Calculated properties

According to r²SCAN, orthorhombic ScIr2Ga7 (#69) has a lattice parameter a of 5.868 Å, a lattice constant b of 5.876 Å and a cell parameter along the c axis of 19.77 Å.
At the HSE level, a monoclinic Pd8SnSb2(100) slab (#12) (13.8-Å-thick slab) shows a density of states N(E) averaged over approximately EF ± 0.2 eV of 0.315 states/eV per atom.
At the N12 level, monoclinic Ag5Cu (#8) shows a density of states N(E) averaged over approximately EF ± 0.2 eV of 0.267 states/eV per atom.
According to HSE, an orthorhombic TiCoAs(010) slab (#62) (3.7-Å-thick slab) has a density of states N(E) averaged over approximately EF ± 0.2 eV of 0.675 states/eV per atom.
At the r²SCAN+D3(BJ) level, a neutral O interstitial in TaPt2S3Se3 (P3m1) (36-atom cell) shows a maximum change in position of a host atom of 0.709 Å.
According to GGA-PBEsol, a neutral Sb vacancy (4-fold site) in Sr2MgPd4Sb3 (P-4m2) (30-atom cell, from the pure elements) has an E_form of 3.39 eV.
At the TM level, a neutral Ti antisite on the In site (Ti_In) in tetragonal Ti2WIn (#123) (32-atom host supercell) shows a density of states N(E) averaged over approximately EF ± 0.4 eV of 0.791 states/eV per atom.
At the GGA-PBEsol level, FrK2NbO4 (I-42m) shows a θD from the mean sound velocity of 184.5 K.